DFT results

We ran r2SCAN+rVV10 on a surface Co atom (bonded to 9 Co, and to F of the adsorbate; 0.2 Å above the adsorbate-free surface's top heavy atom; one of 6 alike) beside reacted MoF6 (split into F5Mo (on Co) and F (on Co)) on pristine Co(0001) (coverage 1.19 per nm²) (remark: other products may be lower) and found that its Co-Co bond length (min) is 2.45 Å, its maximum Co–Co bond length is 2.53 Å and its surface–adsorbate Co–F bond length is 2.02 Å.